First-principles data

Compound; Symmetry; Method; Result
CsTiI2Cl; Cmcm; HSE06; maximum absolute local magnetic moment on Ti (atomic-sphere integration) 1.48 Bohr magnetons
Na2CeVO4 (sodium cerium vanadium oxide); P2/m; HSE06; maximum absolute local magnetic moment on V (atomic-sphere integration) 2.14 Bohr magnetons
CsK2ZnF6; P21/c; HSE06; "maximum absolute local magnetic moment on Zn (atomic-sphere integration) 0.31 Bohr magnetons; maximum absolute local magnetic moment on F (atomic-sphere integration) 0.17 Bohr magnetons"
Ca3LaFe4O12 (calcium lanthanum iron oxide); Pm; HSE06; "maximum absolute local magnetic moment on Fe (atomic-sphere integration) 3.79 Bohr magnetons; maximum absolute local magnetic moment on O (atomic-sphere integration) 0.11 Bohr magnetons"
PdCrF6 (palladium chromium fluoride); P-1; HSE06; "maximum absolute local magnetic moment on Cr (atomic-sphere integration) 2.36 Bohr magnetons; maximum absolute local magnetic moment on Pd (atomic-sphere integration) 0.67 Bohr magnetons"
RbCoIrCl6 (rubidium cobalt iridium chloride); C2; HSE06; maximum absolute local magnetic moment on Co (atomic-sphere integration) 2.69 Bohr magnetons
6H-A Ba3NiSb2O9; -; HSE06; maximum absolute local magnetic moment on Ni (atomic-sphere integration) 1.75 Bohr magnetons
La2PdInO6; P21/c; HSE06; "maximum absolute local magnetic moment on Pd (atomic-sphere integration) 0.57 Bohr magnetons; maximum absolute local magnetic moment on O (atomic-sphere integration) 0.12 Bohr magnetons"